First-principles data

PBEsol on r2SCAN+rVV10 geometries gives the short-circuited Mo(110)/Pca2_1-HfO₂(001)/Mo(110) heterostructure (8 cation planes thick, bcc Mo strained to fit the film, abrupt single-domain model, polarization counted from cubic fluorite, with 1/2 O added for each outermost cation at its top interface) (remark: not checked against measurements) an up-minus-down polarization difference in n-type SBH, averaged over both electrodes of -0.30 eV and an energy of the up-polarized state relative to the down-polarized state of -0.02 J/m^2.
PBEsol on r2SCAN+rVV10 geometries predicts that the short-circuited Mo(110)/Pca2_1-Hf₀.₅Zr₀.₅O₂(001)/Mo(110) heterostructure (8 cation planes thick, ordered alloy, bcc Mo strained to fit the film, abrupt single-domain model, polarization relative to cubic fluorite, Pt replacing the metal in the top electrode's first plane) (remark: not checked against measurements; an electrode reconstructed) has an up-minus-down polarization difference in n-type SBH, averaged over both electrodes of 0.63 eV and an energy of the up-polarized state relative to the down-polarized state of -1.19 J/m^2.
TASK on r2SCAN+rVV10 geometries gives a shorted capacitor of polar (Pca21) Hf0.5Zr0.5O2 (111) between Pt(111) electrodes (6 cation planes thick, ordered alloy, fcc Pt strained to fit the film, abrupt single-domain model, polarization counted from cubic fluorite, with Al in place of all the outermost cations and 1/2 O removed for each outermost cation at its top interface) (remark: not checked against measurements; an electrode reconstructed) an up-minus-down polarization difference in n-type SBH, averaged over both electrodes of 0.34 eV.
PBEsol on r2SCAN+rVV10 geometries gives a short-circuited metal-insulator-metal stack (metal: Pt(111), insulator: wurtzite Al₀.₆₇Sc₀.₃₃N(0001)) (8 cation planes thick, ordered alloy with zigzag chains of the rarer cation, fcc Pt strained to fit the film, abrupt single-domain model, with W in place of the metal of the electrode's first plane at its top interface) (remark: not checked against measurements; an electrode reconstructed) an up-minus-down polarization difference in n-type SBH, averaged over both electrodes of 0.15 eV and an energy of the up-polarized state relative to the down-polarized state of 2.20 J/m^2.